Computed values

PBEsol gives PdNiSn in P4/nmm a wavenumber of the lowest-lying optical phonon at the Brillouin zone centre (negative if imaginary) of 52.53 cm⁻¹.

r2SCAN predicts that AgGaSe2 in P3m1 has a calculated E_g of 0.00 eV. When AgGaSe2 (chalcopyrite, I-42d) is measured, the band gap is 1.8 eV (298 K).

HSE12s gives Nb4RuAlC2 in P-6m2 a density of states within about 0.2 eV of the Fermi energy of 0.378 states/eV per atom.

PBEsol gives Ta5Mo in P4/mmm an incompressibility of 220 GPa.

LDA predicts that ordered Sr0.5Ca0.5IrFeGe2 in C222 has a total magnetic moment per atom of 0.20 μB per atom.

PBEsol predicts that Cu2ZnCl4 in P-42m has a wavenumber of the lowest-lying optical phonon at the Brillouin zone centre (negative if imaginary) of 49.41 cm⁻¹, an ε_∞ (isotropic average) of 4.156 and a zero-frequency electronic refractive index (directional average) of 2.039.

HSE06+D3(BJ) gives AcF2I in P-3m1 a calculated E_g of 5.34 eV.

v2-sregTM gives Hf2GaGe3 in R-3m a density of states within about 0.2 eV of the Fermi energy of 0.626 states/eV per atom.

HSE06 predicts that OsRuFe2P8 in C2/m (+2% axial strain in the [001] direction) has a lattice parameter a of 10.07 angstrom, a lattice parameter b of 5.588 angstrom, a c of 7.758 angstrom, a ρ of 6.615 g/cm^3, a mean nearest-neighbour (NN) spacing of 2.260 angstrom and a minimum first-shell distance around Fe of 2.257 angstrom.

r2SCAN predicts that Co2AgAl in P3m1 (-1% uniaxial strain along [1-100]) has a volume per atom of 13.4 Å³/atom.

PBEsol+D3(BJ) gives ordered CsNa0.5Li0.5Te0.5Se0.5 in I212121 a hole eff. mass (directional harmonic avg.) of 0.839 m₀ and an energy relative to the composition-weighted average of Cs2NaLiTe2 and Cs2NaLiSe2 in their P-4m2 forms of 11.57 meV atom⁻¹.

r2SCAN predicts that SrIrAs in P63/mmc has a volume per atom of 23.2 Å³/atom.

SevenNet-l3i5 (machine-learned potential) predicts that ZnGdPtGe2 in I-4m2 (in the MgGdPtGe2 lattice) has a wavenumber of the lowest-lying optical phonon at the Brillouin zone centre (negative if imaginary) of -42.38 cm⁻¹.

r2SCAN gives K2SrZn2S4 in C2/m a CBM effective mass of 0.31 m₀.

r2SCAN+rVV10 predicts that NaLi2AgSr2S4 in Cm (remark: doubtful: it includes the strain energy of another functional's geometry) has an energy relative to the composition-weighted average of NaLi3Sr2S4 and NaAg3Sr2S4 in their Cm forms of 5.373 meV atom⁻¹.

PBEsol predicts that HfNiCuIn in F-43m has a density of states within about 0.2 eV of the Fermi energy of 0.421 states/eV per atom, a mean Fermi velocity ⟨v_F⟩ of 4.391 10⁵ m/s, a polycrystalline shear modulus in the Voigt-Reuss-Hill approximation of 58.53 GPa, a Hill Young's modulus E_H of 155.6 GPa, an elastic stiffness c11 of 194.9 GPa and an elastic stiffness c12 of 129.8 GPa.

M06-2X predicts that GaAl6P7 in R3m (in the GaAl6As7 lattice) has a calculated E_g of 4.33 eV.

LDA predicts that Zr3Ti3Al2Si in P-62m (in the Zr3Ti3Sn2Si lattice) has a calculated E_g of 0.00 eV.

PBEsol gives YSc4GaN6 in Pmmm an incompressibility of 202 GPa.

PBEsol predicts that SrCu2Al in P63/mmc has a density of states within about 0.2 eV of the Fermi energy of 0.468 states/eV per atom, a polycrystalline shear modulus in the Voigt-Reuss-Hill approximation of 27.45 GPa, a Hill Young's modulus E_H of 71.15 GPa, an elastic stiffness c11 of 138.5 GPa, an elastic stiffness c12 of 53.00 GPa and an elastic stiffness c13 of 20.43 GPa.

r2SCANh gives Cs2NaIrCl6 in Fm-3m (+1.6% uniaxial strain along [110]) a calculated direct band gap of 2.814 eV.

r2SCAN gives Co3N in P-6m2 a formation energy of 0.14 eV atom⁻¹. Experiment gives Co3N (P6322) a formation enthalpy of 8.4 kJ/mol (298 K).

HISS predicts that Be5Ti in P6/mmm has a volume per atom of 9.2 Å³/atom.

PET-MAD-S 1.6 (machine-learned potential) predicts that LuTaS4 in C2/c has a wavenumber of the lowest-lying optical phonon at the Brillouin zone centre (negative if imaginary) of 69.16 cm⁻¹.

HSE06 predicts that YAl2 in P6/mmm has a wavenumber of the lowest-lying optical phonon at the Brillouin zone centre (negative if imaginary) of 157.7 cm⁻¹.

mBEEF gives TiGeO4 in I-4m2 a volume per atom of 11.0 Å³/atom.

r2SCAN gives PNO in Cc ((001) in-plane biaxial strain of +3%) a first-shell N bond distance (max.) of 1.555 angstrom and a perpendicular strain ε_⊥ along the (001) normal of -1.758 %.

r2SCAN+D3(BJ) gives monoclinic InVO4 in C2/m a wavenumber of the lowest-lying optical phonon at the Brillouin zone centre (negative if imaginary) of 36.84 cm⁻¹, an ε_∞ (isotropic average) of 3.848 and a zero-frequency electronic refractive index (directional average) of 1.962.

PBEsol gives Ir2NiGa in P4/mmm a volume per atom of 12.9 Å³/atom.

r2SCAN gives CoAuIn in Imma an incompressibility of 123 GPa.

PBEsol gives Y3NiCu2Al3 in P-62m a wavenumber of the lowest-lying optical phonon at the Brillouin zone centre (negative if imaginary) of 113.4 cm⁻¹, a ρ_ab (phonon-limited, 300 K) of 73.51 uOhm cm, a c-axis resistivity due to electron-phonon scattering at 300 K of 31.65 uOhm cm, an electron-phonon interaction constant lambda of 0.547 and a conduction-electron mean free path at 300 K of 3.273 nm.

PBEsol predicts that CaBe2N2 in I4/mcm has a polycrystalline shear modulus in the Voigt-Reuss-Hill approximation of 66.75 GPa, a Hill Young's modulus E_H of 168.4 GPa, an elastic stiffness c11 of 289.2 GPa, an elastic stiffness c12 of 228.0 GPa and an elastic stiffness c13 of 25.89 GPa.